Simulation summary

compound  symmetry  system  theory  heat of formation [eV atom⁻¹]
SrV3In5  P6/mmm  -  r²SCAN  -0.12
orthorhombic NiTe2O5  Pnma, #62  -  r2SCAN+U  -1.20
monoclinic Mn6Fe17O32  P2/m, #10  -  r2SCAN+U  -1.73
rhombohedral PbSnS2  R-3m, #166  -  r2SCAN+rVV10  -0.55
rhombohedral LaCoSi2  R-3m, #166  -  r²SCAN  -0.70
rhombohedral AuNbSbTe4  R3m, #160  -  r2SCAN+rVV10  -0.20
monoclinic BaCaLaF7  P2_1/c, #14  spin-unpolarized  r2SCAN+U  -4.32
monoclinic Mg3Ru2In5  P2_1, #4  -  r²SCAN  -0.10